First-principles data

3C-SiC, point defect Cd_C, charge +4, defect conc. 1E20 cm-3, w/o free-carrier scattering by r²SCAN + T-matrix and Boltzmann transport (remark: this method missed its lab check on dopants that give free carriers; the defect's scattering is probably a little low) => lattice thermal conductivity at 300 K (free paths limited by boundaries to 20 nm) 27.9 W/(m K), lattice thermal conductivity at 300 K (free paths limited by boundaries to 100 nm) 60.6 W/(m K), lattice thermal conductivity at 300 K (free paths limited by boundaries to 1000 nm) 108 W/(m K)